- atomic N adsorbed on GaN(10-10), with one NH2 on each top Ga and one H on each top N, coverage 1.01 per nm², reacted: N2H2 (with NH2 from the surface, on Ga): ωB97M-V//r2SCAN+rVV10 (remark: not checked against measurements; other products may be lower) reactive adsorption energy from the gas (negative if exothermic) -2.44 eV
- InGaZnO4 (amorphous, quench rate = 3 K/ps), O atom (of a hydroxyl; neighbours Ga at 1.84 Å (which has 4 O), Zn at 2.02 Å (5 O); H at 0.983 Å; 0.98 Å from the defect) at interstitial H (charge +1; as a hydroxyl; nearest metals Ga at 2.4 Å, Zn at 2.5 Å, In at 2.9 Å, Zn at 3.0 Å and Ga at 3.3 Å): HSE06 on r2SCAN geometries (remark: such values missed their lab check; a learned potential made the glass) quadrupole coupling C_Q of ¹⁷O 7.55 MHz, field-gradient asymmetry η 0.58
- O vacancy near the interface of amorphous Al2O3 on monolayer MoS2, d = 6.3 Å from interface 2 into a-Al2O3, local coordination 3 × Al: HISS (remark: one site in one model; one charge is only metastable; includes a wider rearrangement of the stack; not converged with the cell's size; an unsure charge correction; the same calculation in HSE06 missed its lab check) transition level above valence band of monolayer MoS2 (+1/0) 2.22 eV
- cleavage of adsorbed SiFI3 into adsorbed SiI3 and one F adatom on the Si-terminated (021) face of TiSi2 in the C49 structure (lattice constants ordered a < c < b): r2SCAN+rVV10//rev-vdW-DF2 (remark: not checked against measurements; the surface itself rearranges; an adsorbate has partly split) reaction energy (each species adsorbed separately) -1.12 eV
- unpassivated Pd(111) surface, reaction WF6 → WF5* + F* (dissociative adsorption), 1.05 nm² surface cell: transition-state theory on RPBE//r2SCAN+rVV10 (remark: r2SCAN+rVV10 missed its lab check on barriers; its electronic state is in doubt) log10 of the rate of crossing the barrier in s⁻¹ (from the gas at 1 Torr, per free site, 100 °C) -32.1, log10 of the rate of crossing the barrier in s⁻¹ (from the gas at 1 Torr, per free site, 200 °C) -25.0, log10 of the rate of crossing the barrier in s⁻¹ (from the gas at 1 Torr, per free site, 300 °C) -20.4, log10 of the rate of crossing the barrier in s⁻¹ (from the gas at 1 Torr, per free site, 400 °C) -17.1
- the product complex of the gas-phase protolysis WBr5 + HN(CH3)2 → W(N(CH3)2)Br4 + HBr, doublet: ωB97X-D3(BJ) entropy at 298 K and 1 bar relative to the separated reactants -151.4 J/(mol K), total Hirshfeld charge on the first reactant's atoms -0.10 e, net spin population on the first reactant's atoms 1.02
- the transition state of the gas-phase abstraction Ni(EtCp)2 + CH3 → Ni(cyclo[C(CHCH3)CHCHCHCH])(EtCp) + CH4, doublet path: ωB97X-D3(BJ) (remark: spin-contaminated) magnitude of the imaginary frequency 1406 cm-1, total Hirshfeld charge on the first reactant's atoms 0.02 e, net spin population on the first reactant's atoms 1.58
- gaseous CoCp(thf), name: (cyclopentadienyl)(tetrahydrofuran)cobalt: binary-encounter-Bethe (BEB) theory on Hartree-Fock orbitals with an ωB97M-V threshold (remark: not checked against measurements) electron-impact ionization rate coefficient (Maxwellian electrons, kT = 2 eV) 1.7e-15 m³/s, electron-impact ionization rate coefficient (Maxwellian electrons, kT = 3 eV) 8.2e-15 m³/s, electron-impact ionization rate coefficient (Maxwellian electrons, kT = 5 eV) 3.9e-14 m³/s, electron-impact ionization rate coefficient (Maxwellian electrons, kT = 10 eV) 1.8e-13 m³/s
- Si-I, Au_Si-Mn_i pair, charge +1, spin 3/2, about C3v symmetry, nucleus: Mn with 9 Si at 2.51 to 2.77 Å and 1 Au at 2.57 Å, part of the defect and with the most spin: PBEsol on HSE06 geometries (remark: not checked against measurements; may be spin-contaminated; sensitive to the k-mesh) quadrupole coupling eQVzz/h of ⁵⁵Mn -27.3 MHz
- bare WC(0001), ending in W, ordered monolayer of the amine C4H11N (R-NH2 → RNH2*, R = butyl), coverage 3.9 molecules nm⁻², 2 per surface cell: rev-vdW-DF2 number of gauche bonds in the tails 0 per cell, mean number of bonds to the surface 1 per molecule, mean bond length from the molecule's N to the surface's W 2.32 Å
- rock-salt PbSe (Fm-3m), P on Pb's site, with the pure elements as reservoirs: HSE (remark: not checked against measurements) formation energy with Fermi level in mid gap 2.02 eV, most stable charge with Fermi level in mid gap 1 e, formation energy with Fermi level at valence band top (charge +1) 1.66 eV
- ordered In0.5Al0.5P (P-4m2, No. 115), Zn_In defect: HSE (remark: may be too deep; not checked against measurements) transition level above valence band (0/-1) 0.24 eV, transition level below conduction band (0/-1) 2.03 eV